Calculated properties

According to DFT (PBEsol), As1 In1 Na1 (C2/m) has a mean distance from the Na site to its 3 nearest neighbours of 3.044 Å.